DFT results

Calculations on Al on Zr's site in a stack of monoclinic ZrO₂(010) between TiN(001) electrodes with 5.5 more O per nm² (monoclinic ZrO₂ region, 5.9 Å away from the last atomic plane of the electrode at interface 1, bonded to 7×O, 9.2×10¹³ cm⁻²) with LAK (remark: one site in one model) yield a defect charge state q at the Fermi level of the electrode of -1 e, a defect-induced gain in Bader electrons of the electrode of -0.38 and a Bader effective charge of the Al atom (negative = electrons gained) of 2.60 e. With HSE, we obtain for the O vacancy in TiN(001)/m-HfO₂(010)/TiN(001) (monoclinic HfO₂ region, 6.5 Å away from the last atomic plane of the electrode at interface 1, bonded to 3×Hf, 9.4×10¹³ cm⁻²) (remark: one site in one model) a defect charge state q at the Fermi level of the electrode of 0.00 e, a defect-induced gain in Bader electrons of the electrode of 0.00 and a shortest Hf-Hf distance across the vacancy of 3.24 angstrom.